1. hexagonal La₃Ru₂NiSn₃ (space group P-62m): DFT (LDA) atomic volume 21.2 Å³/atom